| Crystal | Case | Theory | Remark | Result |
|---|---|---|---|---|
| bare (10-10) face of GaN | Ru atom (bonded to 9 C, and to Ga of the surface) of intact adsorbed RuCp2, θ = 1.01 nm⁻² | HSE06 ΔSCF on r2SCAN+rVV10 geometries | its lab check passed, but had no case like this; partly dissociated, with a bond stretched by over 18%; its calibration, in a metal, may not carry over; less sure for a transition metal in a compound | binding energy Eb of the ruthenium 3d5/2 level with respect to the vacuum level of the surface without adsorbates (calibrated to one measured line) 285.32 eV |
| bare Ru(0001) surface | surface Ru atom (bonded to H and 9 Ru; level with the adsorbate-free surface's top heavy atom) beside intact adsorbed W(NtBu)2(NMe2)2, θ = 0.63 nm⁻² | RPBE ΔSCF on r2SCAN+rVV10 geometries | its lab check passed, but had no case like this; partly dissociated, with a bond stretched by over 18%; at best metastable, as a reacted form is lower | Ru 3d5/2 BE (vs. EF, one-point calibration to experiment) 279.64 eV; XPS chemical shift of Ru 3d5/2 from the substrate component -0.35 eV |
| amorphous HfO2 with 6.7 F per nm² | Ru atom (bonded to 10 C) of intact adsorbed Ru(EtCp)2, coverage 0.84 per nm² | HSE06 ΔSCF on r2SCAN+rVV10 geometries | its lab check passed, but had no case like this; one small patch, and a learned potential made the glass; the surface is metastable, as it has a lower form; its calibration, in a metal, may not carry over; less sure for a transition metal in a compound | binding energy Eb of the ruthenium 3d5/2 level with respect to the vacuum level of the surface without adsorbates (calibrated to one measured line) 285.70 eV |
| dried a-SiO2 slab with a free OH coverage of 1.4 nm⁻² and strained Si exposed at the surface | Ru atom (bonded to H and 10 C) of intact adsorbed (benzene)(1,3-cyclohexadiene)ruthenium, θ = 0.69 nm⁻² | r2SCAN ΔSCF on r2SCAN+rVV10 geometries | its lab check passed, but had no case like this; one small patch, and a learned potential made the glass; the surface is metastable, as it has a lower form; its calibration, in a metal, may not carry over; less sure for a transition metal in a compound | binding energy Eb of the ruthenium 3d5/2 level with respect to the vacuum level of the surface without adsorbates (calibrated to one measured line) 287.82 eV |
| bare (111) face of Cu2O | Ru atom (bonded to 10 C) of intact adsorbed Ru(EtCp)2, θ = 0.81 nm⁻² | r2SCAN ΔSCF on r2SCAN+rVV10 geometries | its lab check passed, but had no case like this; another termination may be more stable; the surface is metastable, as it has a lower form; its calibration, in a metal, may not carry over; less sure, as electrons probably drifted into a level that the hole pulls down; less sure for a transition metal in a compound | binding energy Eb of the ruthenium 3d5/2 level with respect to the vacuum level of the surface without adsorbates (calibrated to one measured line) 285.60 eV |